First-principles data

According to AM05, Ag3As11 in #8 has a computed band gap of 0.34 eV.